First-principles data

potassium lithium oxide (KLiO) (#64) was studied in PET-OMat-S (machine-learned potential), where its cell volume per atom equals 15 Å3/atom. Within AM05, a neutral hafnium vacancy (V<sub>Hf</sub>) (14-fold site) in Hf<sub>3</sub>Rh<sub>4</sub>In intermetallic (#166) (32-atom cell, from the pure elements) (remark: doubtful: it includes the strain energy of another functional's geometry) is found to have a formation energy E<sub>f</sub> of 2.9 eV.